Hf3Ta4N7 in C2/m, #12 by r2SCAN → ρ 14.45 g/cm³, average nearest-neighbour interatomic distance 2.196 Å, a-axis lattice constant 10.32 Å, length of lattice vector b 3.128 Å, c-axis lattice parameter 9.689 Å, angle β between the conventional lattice vectors a and c 93.78 degrees
Ag7In in Pmmm, #47 by r2SCAN → ρ 10.07 g/cm³, average nearest-neighbour interatomic distance 2.896 Å, a-axis lattice constant 3.024 Å, length of lattice vector b 5.874 Å, c-axis lattice parameter 8.075 Å, ⟨dNN⟩ (In site, 12-fold coordination) 2.966 Å
Hf4Ru5Ga in P4/mmm by r2SCAN → ρ 13.21 g/cm³, average nearest-neighbour interatomic distance 2.740 Å, a-axis lattice constant 3.208 Å, c-axis lattice parameter 15.75 Å, ⟨dNN⟩ (Ga site, 14-fold coordination) 2.874 Å
InAl3N2As2 in Cmm2 by PBEsol → ρ 4.618 g/cm³, average nearest-neighbour interatomic distance 2.096 Å, a-axis lattice constant 6.534 Å, length of lattice vector b 7.658 Å, c-axis lattice parameter 5.369 Å, ⟨dNN⟩ (Al site, 2-fold coordination) 1.912 Å
CaRuCuSi2 in F222, #22, ordered variant in F222 by r2SCAN → ρ 5.274 g/cm³, average nearest-neighbour interatomic distance 2.498 Å, a-axis lattice constant 5.622 Å, length of lattice vector b 9.969 Å, c-axis lattice parameter 17.59 Å
Cd4Mg4Se7Te in Pmm2, #25 by PBEsol → ρ 4.563 g/cm³, average nearest-neighbour interatomic distance 2.598 Å, a-axis lattice constant 4.305 Å, length of lattice vector b 8.616 Å, c-axis lattice parameter 12.04 Å, ⟨dNN⟩ (Mg site, 4-fold coordination) 2.599 Å
TiMo5 in Cmmm, #65 by r2SCAN → ρ 9.364 g/cm³, average nearest-neighbour interatomic distance 2.708 Å, a-axis lattice constant 4.444 Å, length of lattice vector b 9.460 Å, c-axis lattice parameter 4.451 Å, ⟨dNN⟩ (Ti site, 8-fold coordination) 2.738 Å
Zr4SiC5 in R3m, #160 by r²SCAN+rVV10 → ρ 4.971 g/cm³, average nearest-neighbour interatomic distance 2.036 Å, a-axis lattice constant 3.421 Å, c-axis lattice parameter 44.79 Å, mean first-shell distance at the Zr site 2.195 Å
Ba4NiAgO8 in Cmmm, #65 by r2SCAN → ρ 6.510 g/cm³, average nearest-neighbour interatomic distance 2.163 Å, a-axis lattice constant 5.752 Å, length of lattice vector b 13.01 Å, c-axis lattice parameter 5.751 Å, ⟨dNN⟩ (Ni site, 6-fold coordination) 1.918 Å
Nb2Pt3 in I4/mmm by r2SCAN → ρ 16.01 g/cm³, average nearest-neighbour interatomic distance 2.793 Å, a-axis lattice constant 2.805 Å, c-axis lattice parameter 20.32 Å, ⟨dNN⟩ (Nb site, 12-fold coordination) 2.816 Å
Li3TaSe4 in I-42m, #121 by PBEsol → ρ 4.370 g/cm³, average nearest-neighbour interatomic distance 2.459 Å, a-axis lattice constant 5.884 Å, c-axis lattice parameter 11.36 Å, ⟨dNN⟩ (Li site, 4-fold coordination) 2.563 Å
VGa in Cmcm, #63 by PBEsol → ρ 7.290 g/cm³, average nearest-neighbour interatomic distance 2.507 Å, a-axis lattice constant 2.698 Å, length of lattice vector b 9.945 Å, c-axis lattice parameter 4.098 Å, ⟨dNN⟩ (Ga site, 2-fold coordination) 2.514 Å
HfZrWSe6 in P312, #149 by r²SCAN+rVV10 → ρ 7.295 g/cm³, average nearest-neighbour interatomic distance 2.594 Å, a-axis lattice constant 6.257 Å, c-axis lattice parameter 6.227 Å, ⟨dNN⟩ (W site, 6-fold coordination) 2.574 Å
Hf2Ir2Co2SnAl in P-4m2, #115 by PBEsol → ρ 13.67 g/cm³, average nearest-neighbour interatomic distance 2.688 Å, a-axis lattice constant 4.412 Å, c-axis lattice parameter 6.270 Å, ⟨dNN⟩ (Sn site, 8-fold coordination) 2.743 Å
calcium selenide (CaSe) in R-3m, #166 by HSE06+D3 → ρ 2.567 g/cm³, average nearest-neighbour interatomic distance 2.819 Å, a-axis lattice constant 4.865 Å, c-axis lattice parameter 22.54 Å, ⟨dNN⟩ (Ca site, 4-fold coordination) 2.844 Å [experiment: CaSe (Fm-3m): density = 3.8 g/cm³]
Zn3Hg3Se5Te in C2/m, #12 by r2SCAN → ρ 7.944 g/cm³, average nearest-neighbour interatomic distance 2.608 Å, a-axis lattice constant 12.96 Å, length of lattice vector b 5.592 Å, c-axis lattice parameter 8.067 Å, angle β between the conventional lattice vectors a and c 109.3 degrees